* ordered InGa0.5Al0.5Se3 [P-6m2, no. 187]: MACE-MPA-0 (machine-learned potential) elastic constant C44 22.46 GPa, Poisson's ratio (Hill average) 0.391
* InAlAsBi [P3m1]: MACE-MPA-0 (machine-learned potential) elastic constant C44 12.45 GPa, Poisson's ratio (Hill average) 0.374, longitudinal speed of sound in a polycrystal 3.070 km/s, transverse speed of sound in a polycrystal 1.375 km/s, elastic Debye temperature 147.3 K
* ordered In0.75Al0.25Sb [P3m1, no. 156]: PBE (remark: doubtful) elastic constant C44 16.87 GPa, Poisson's ratio (Hill average) 0.287, Vickers hardness (empirical estimate) 2.998 GPa, longitudinal speed of sound in a polycrystal 3.618 km/s, transverse speed of sound in a polycrystal 1.978 km/s, elastic Debye temperature 200.5 K
* GaN5Sc2Y2 [R3m, no. 160]: PET-OMAD-S (machine-learned potential) elastic constant C44 87.97 GPa, Poisson's ratio (Hill average) 0.285, longitudinal speed of sound in a polycrystal 7.407 km/s, transverse speed of sound in a polycrystal 4.061 km/s, elastic Debye temperature 588.5 K